DFT results

crystal  space group  case  method  remark  mean Fermi velocity ⟨vF⟩ [10⁵ m/s]
AuCu I  -  -  WC  doubtful  9.390
Si2 Ta1 Zn1  P4/mmm  on the lattice of TaZnAl2  MS1  doubtful  5.422
Ba1 Cu1 Sr1 Zn1  R3m  on the lattice of BaSrPtZn  DFT (r2SCAN)  doubtful  3.835
Ag1 Au1  P4/nmm  -  HSE03+SOC  doubtful  11.91
Ag1 Ge1 Sn1  F-43m  on the lattice of SnPtGe  HSE12s  doubtful  10.19
Mo1 Zr1  P4/nmm  -  rev-vdW-DF2  doubtful  3.823
CaAg2In  Fm-3m  on the lattice of YAg2In  DFT (PBEsol)  doubtful  8.015
In1 Si1 Y2  Amm2  -  hybrid DFT (HSE06)  doubtful  4.143
hexagonal NiS  -  -  HSEsol  doubtful  4.291
Sn2AsS  R-3m  -  DFT (LDA)  doubtful  6.699
La1 Pd2 Sr1  P4/mmm  -  WC  doubtful  4.806
Ag1 Al2 Au1  P4/mmm  -  SCAN  doubtful  10.66
vulcanite CuTe  -  -  HSE12s+SOC  -  8.747
L12 CrPt3  Pm-3m  +1.5% biaxial strain in the (001) plane, other dimensions held  WC  doubtful  2.787
Cu3Au-type Ni3Mn  -  -  DFT (r2SCAN)  doubtful  4.205
Ti1 Zn2 Zr1  Fm-3m  -  DFT (PBEsol)  doubtful  2.785
Mg3Ca  Pm-3m  -  rMS-RPBEl  doubtful  7.799
half-Heusler MgCuSb  F-43m  -  BEEF-vdW  doubtful  6.664
Mg1 Ni1 Y2  P4/mmm  on the lattice of Y2NiZn  DFT (LDA)  doubtful  3.718
Ba1 Cu1 Ge2  R-3m  on the lattice of BaPdGe2  hybrid DFT (HSE06)  -  6.217
NiAs-type ScTe  P63/mmc  -2% biaxial strain in the (11-20) plane  DFT (r2SCAN)  doubtful  2.945
BaRhZn2  R-3m  -  r2SCAN+SOC  doubtful  4.097
Ga2 Ge1 Mg1  P4/mmm  -  DFT (LDA)  doubtful  8.818
kotulskite (PdTe)  P63/mmc  +2.4% uniaxial strain along [1-100]  HSE12  doubtful  7.214